We ran r²SCAN on the 197Au Mössbauer spectrum of Ga4AuAg3Ba2 (P-4m2) and found that its quadrupole splitting (Au) is 1.48 mm/s, its field gradient Vzz (Au) is 13.9 ×10²¹ V/m² and its field gradient's asymmetry (Au) is 0.00.

When the 193Ir Mössbauer spectrum of Ir2Mg2Sr (I4/mmm) is calculated with r²SCAN, the quadrupole splitting (Ir) is 2.08 mm/s, the field gradient Vzz (Ir) is 13.5 ×10²¹ V/m² and the field gradient's asymmetry (Ir) is 0.00.

We ran r²SCAN on the 197Au Mössbauer spectrum of AuLi3Na2O4 (C2/m) and found that its quadrupole splitting (Au) is 3.03 mm/s, its field gradient Vzz (Au) is 28.5 ×10²¹ V/m² and its field gradient's asymmetry (Au) is 0.08.

We ran r²SCAN on the 197Au Mössbauer spectrum of AuY (Pnma) and found that its quadrupole splitting (Au) is 2.10 mm/s, its field gradient Vzz (Au) is 17.9 ×10²¹ V/m² and its field gradient's asymmetry (Au) is 0.81.

When the 197Au Mössbauer spectrum of AuCaSi (P-6m2) is calculated with r²SCAN, the quadrupole splitting (Au) is 4.50 mm/s, the field gradient Vzz (Au) is 42.4 ×10²¹ V/m² and the field gradient's asymmetry (Au) is 0.00.

When the 197Au Mössbauer spectrum of AuTi3CN (P-3m1) is calculated with r²SCAN, the quadrupole splitting (Au) is -3.58 mm/s, the field gradient Vzz (Au) is -33.8 ×10²¹ V/m² and the field gradient's asymmetry (Au) is 0.00.

We ran r²SCAN on the 193Ir Mössbauer spectrum of IrRuLaP2 (I-4m2) and found that its quadrupole splitting (Ir) is 1.45 mm/s, its field gradient Vzz (Ir) is 9.43 ×10²¹ V/m² and its field gradient's asymmetry (Ir) is 0.00.

We ran r²SCAN on the 197Au Mössbauer spectrum of AlAuPd4 (C2/m) and found that its quadrupole splitting (Au) is -0.71 mm/s, its field gradient Vzz (Au) is -6.18 ×10²¹ V/m² and its field gradient's asymmetry (Au) is 0.74.

When the 193Ir Mössbauer spectrum of Rh2IrO6 (Pnnm) is calculated with r²SCAN, the quadrupole splitting (Ir) is -4.65 mm/s, the field gradient Vzz (Ir) is -26.9 ×10²¹ V/m² and the field gradient's asymmetry (Ir) is 0.88.

We ran r²SCAN+rVV10 on the 197Au Mössbauer spectrum of Rb3AuO (P63/mmc) and found that its quadrupole splitting (Au) is -0.22 mm/s, its field gradient Vzz (Au) is -2.08 ×10²¹ V/m² and its field gradient's asymmetry (Au) is 0.00.

We ran r²SCAN on the 197Au Mössbauer spectrum of Ca2Pd5Au2In (P4/mbm) and found that its quadrupole splitting (Au) is -3.38 mm/s, its field gradient Vzz (Au) is -30.8 ×10²¹ V/m² and its field gradient's asymmetry (Au) is 0.46.

When the 193Ir Mössbauer spectrum of IrFeBaO6 (P312) is calculated with r²SCAN, the quadrupole splitting (Ir) is -1.46 mm/s, the field gradient Vzz (Ir) is -8.32 ×10²¹ V/m² and the field gradient's asymmetry (Ir) is 0.93.

When the 197Au Mössbauer spectrum of CaPt2Au3 (P6/mmm) is calculated with r²SCAN, the quadrupole splitting (Au) is 2.86 mm/s, the field gradient Vzz (Au) is 25.7 ×10²¹ V/m² and the field gradient's asymmetry (Au) is 0.55.

When the 197Au Mössbauer spectrum of AuIrTa2 (P4/mmm) is calculated with r²SCAN, the quadrupole splitting (Au) is -2.60 mm/s, the field gradient Vzz (Au) is -24.5 ×10²¹ V/m² and the field gradient's asymmetry (Au) is 0.00.

When the 197Au Mössbauer spectrum of PuAuAs2 (P4/nmm) is calculated with r²SCAN, the quadrupole splitting (Au) is 0.20 mm/s, the field gradient Vzz (Au) is 1.89 ×10²¹ V/m² and the field gradient's asymmetry (Au) is 0.00.

When the 193Ir Mössbauer spectrum of SrIrAl2 (R-3m) is calculated with r²SCAN, the quadrupole splitting (Ir) is 1.83 mm/s, the field gradient Vzz (Ir) is 11.9 ×10²¹ V/m² and the field gradient's asymmetry (Ir) is 0.00.